| compound | system | theory | remark | result |
|---|---|---|---|---|
| isolated Se⁰–Kr⁰ atom pair | lowest electronic state found, classical scattering by the repulsive part of the potential, Kr striking Se at rest, by laboratory energy | scalar-relativistic r2SCAN | not checked against measurements | S<sub>n</sub>(E = 206 eV) 467 eV Å²; S<sub>n</sub>(E = 618 eV) 845 eV Å²; S<sub>n</sub>(E = 2061 eV) 1500 eV Å²; S<sub>n</sub>(E = 6183 eV) 2360 eV Å² |
| an isolated pair of neutral C and Pb atoms | lowest electronic state found, classical scattering by the repulsive part of the potential, C striking Pb at rest, by laboratory energy | scalar-relativistic r2SCAN | not checked against measurements | S<sub>n</sub>(E = 106 eV) 32.7 eV Å²; S<sub>n</sub>(E = 317 eV) 58.0 eV Å²; S<sub>n</sub>(E = 1058 eV) 96.8 eV Å²; S<sub>n</sub>(E = 3174 eV) 134 eV Å² |